Computed values

When a substitutional Nb impurity at the Sn site (NbSn) in Cu₃Sn in No. 194 (on 1 of 6 sublattice sites) is calculated with r²SCAN, the D(E) averaged from about 0.4 eV below to about 0.4 eV above EF is 0.329 states/eV per atom.
When a neutral Ni vacancy (next to 1 Ge and 11 Ni) in Ni8Ge in I4/mmm (27-atom cell) is calculated with r²SCAN+rVV10, the D(E) averaged from about 0.4 eV below to about 0.4 eV above EF is 1.055 states/eV per atom, the total magnetization of the cell is 11.81 Bohr magnetons and the largest atomic spin magnetic moment is 0.653 Bohr magnetons.